Computed values

crystal  case  theory  remark  conduction band energy at the Γ point with respect to the CBM in the pristine host [eV]  change in Γ-valley energy upon doping, measured from the conduction band edge [eV]  energy of the conduction-band valley at fractional position 0.94 along the Γ→M line relative to the conduction-band minimum, undoped host [eV]  Δ(E_valley − E_CBM) on doping for the conduction valley at fraction 0.94 from Γ toward M [eV]
GaAlAs2 in the P-4m2 structure with 6.25% substitution of Ga by Mg (6.8×10²⁰ cm⁻³)  chemically ordered alloy, periodic neutral impurities, r2SCAN lattice of the undoped host, spin-orbit coupling neglected  HSE06 on r²SCAN geometries  not checked against measurements  0.051  0.039  0.254  -0.008